Calculated properties

An O atom (bonded to 1 Ga and 2 Zn; 3.26 Å from the defect) at an O vacancy (charge +2; the missing O was bonded to 2 In, 1 Ga and 1 Zn; nearest metals In at 2.4 Å, In at 2.5 Å, Zn at 2.5 Å, Ga at 2.9 Å and Ga at 3.4 Å) in a-InGaZnO4 cooled at a rate of 3 × 10¹² K/s was studied in LAK on r2SCAN geometries (remark: such values missed their lab check; a learned potential made the glass), where its ¹⁷O C_Q equals 4.70 MHz.